Simulation summary

According to a mean-field microkinetic model on rev-vdW-DF2 (worse than guessing on published processes), MoSi<sub>2</sub> deposited by thermal ALD (MoBr<sub>4</sub> pulse, then SiH<sub>4</sub> pulse) on Mo/Si-terminated tetragonal MoSi<sub>2</sub>(110) (doses: 10 Pa for 2 s then 100 Pa for 10 s, with 5 s purges) (remark: this model missed its lab check; growth from the precursor alone may be false; whether it grows is reversed if a metal atom can join or leave the film with one halogen; no growth of MoSi2; that may be false, as this functional puts deposition too far uphill) has a net per-cycle Mo growth at 400 °C of 0.085 atoms/nm² and a net per-cycle Si growth at 400 °C of 0.17 atoms/nm².

At the level of a mean-field microkinetic model on optB88-vdW//rev-vdW-DF2 (worse than guessing on published processes), Mo grown on Mo(111) by thermal ALD from bis(ethylbenzene)molybdenum followed by O<sub>2</sub> and then H<sub>2</sub> (doses: 10 Pa for 2 s then 100 Pa for 10 s then 100 Pa for 10 s, with 5 s purges, PhEt: ethylbenzene) (remark: this model missed its lab check; the precursor already loosens a ligand as it lands; the model has no sink for the precursor's carbon, so any that stays limits growth; saturation is unsure, as dense layers rebuild the surface; no growth of Mo, with solid MoO2 favoured; that may be false, as this functional puts deposition too far uphill) shows a net per-cycle Mo growth at 100 °C of 0.00 atoms/nm².

According to a mean-field microkinetic model on RPBE//rev-vdW-DF2 (worse than guessing on published processes), Mo<sub>5</sub>Si<sub>3</sub> thermal ALD with alternating MoCl<sub>4</sub> and SiH<sub>3</sub>N(CH<sub>3</sub>)<sub>2</sub> pulses, MoCl<sub>4</sub> first, on Si-terminated Mo<sub>5</sub>Si<sub>3</sub>(110) (doses: 10 Pa for 2 s then 100 Pa for 10 s, with 5 s purges) (remark: this model missed its lab check; some by-products' volatility is assumed; saturation is unsure, as dense layers rebuild the surface; self-limited growth, off the film's composition; the amount may depend on the film's assumed reach) has a net per-cycle Mo growth at 400 °C of 2.2 atoms/nm² and a net per-cycle Si growth at 400 °C of 4.5 atoms/nm².